Computed values

Ni4Co3FeB4 [Amm2] was studied in r²SCAN, where its mean separation ⟨d⟩ between cobalt and its 15 closest neighbors equals 2.456 Å.